Crystal	Symmetry	System	Method	Result
PtAg3	-	(11-20) film, about 8 Å thick ({110} on the underlying cubic axes), with Au for the outermost Ag	DFT (PBEsol)	mean nearest-neighbor separation 2.728 angstrom; thickness d from the bottommost to the topmost atom 7.026 angstrom; nearest-neighbor distance between a substituted site and the rest of the film 2.737 angstrom
FrKI2	No. 166	-	HISS	calculated direct gap Eg,dir 4.925 eV; orientationally averaged effective hole mass (harmonic average) 1.202 m_0
PtAu8Ag6	No. 148	(10-11) surface, 11.7 Å film	v2-sregTM	density of electronic states g(E) within roughly 0.2 eV on either side of the Fermi level 0.279 states/eV per atom
TiCo2P2	I4/mmm	-	r2SCAN meta-GGA	volumetric mass density 6.337 g/cm3; mean nearest-neighbor separation 2.289 angstrom; average distance from Ti to its 16 nearest neighbors 2.845 angstrom